First-principles data

compound, space group, theory, longitudinal speed of sound in a polycrystal [km/s], transverse speed of sound in a polycrystal [km/s], elastic Debye temperature [K]
Sn2Si3Ge3, Pm, PET-OMAD-S (machine-learned potential), 4.837, 2.695, 308.1
AlIn2Se2S2, C2/m, hybrid DFT (HSE06), 4.265, 2.423, 286.1
MnCr3Al2B4, Cm, DFT (PBEsol), 9.455, 5.850, 919.1
ZnLaScCd, F-43m, PET-OMat-S (machine-learned potential), 3.469, 1.604, 183.8
NbNiCuIn, F-43m, PET-OMat-S (machine-learned potential), 4.825, 2.259, 305.6
Zn2SeTe, I-42d, DFT (PBEsol), 4.060, 2.163, 245.9
Ca2AgPtIn4, Amm2, DFT (PBEsol), 3.744, 2.009, 235.9
Al3Ga2N4P, Imm2, PET-OMat-S (machine-learned potential), 8.020, 4.638, 660.0
Mg2ZnCdSe4, Cm, hybrid DFT (HSE06), 4.242, 2.111, 237.5
ScNbRu4, F-43m, PET-OMat-S (machine-learned potential), 5.730, 2.642, 351.6
γ′-TiNi3, -, DFT (r2SCAN), 6.572, 3.600, 530.8
RbPN2, Fd-3m, MACE-MPA-0 (machine-learned potential), 8.266, 4.893, 675.5